compound  case  theory  remark  infrared intensity (per cell, field normal to the surface) [km/mol]
OH-terminated α-cristobalite SiO2(101) with 4.9 single Si-OH groups per nm²  band of the O-H stretch of weakly hydrogen-bonded OH bonded to Si (the lower in wavenumber of 2 such; 2 modes per cell) at the reacting site before the step O-HfCl3* + Me2NNH2 → O-HfCl2(NHNMe2)* + HCl (earlier: HfCl4 binds at O-H and loses Cl as HCl), cell area 1.6 nm²  PBEsol  not checked against measurements  32
amorphous InGaZnO4 with a surface OH density of 6.9 nm⁻²  band of the Ga-O stretch of OH bonded to Ga (the lower in wavenumber of 2 such; one mode per cell) at the reacting site before the step O-H* + SiMe3(NMe2) → O-SiMe3* + HNMe2, cell area 1.2 nm²  PBEsol  not checked against measurements; one small patch, and a learned potential made the glass  29
adsorbate-free Si(111)-2×2 surface with adatoms  band of the umbrella of GeH3 bonded to Si (2 modes per cell) at the reacting site after the step Ge2H6(g) → GeH3* + GeH3* (at an adatom and the nearest rest atom (bare Si and bare Si)), cell area 1.5 nm²  r2SCAN+rVV10  not checked against measurements; the product may have lower forms  210
clean Mo(110)  band of the torsion of CH3 bonded to three Mo (one mode per cell) at the reacting site after the step InMe3 → InMe2* + Me*, cell area 1.1 nm²  r2SCAN+rVV10  not checked against measurements; the product may have lower forms  0.2